PtZnLa₂O₆ (R-3, no. 148), neutral La vacancy defect, 30-atom simulation cell, with respect to the elemental phases; MACE-MPA-0 (machine-learned potential); formation energy E_f: 9.89 eV